Calculated properties

r²SCAN predicts that interstitial H near the interface of Si3N4 on the polar faces of GaN (2.5 Å into the GaN from interface 2, the N face, (000-1), of GaN against Si3N4, bonded to 1 N at charge +1, bonded to 2 Ga at charge -1) (remark: one site in one model; shallow levels aren't counted) has a stable charge across the gap of GaN of 1 e.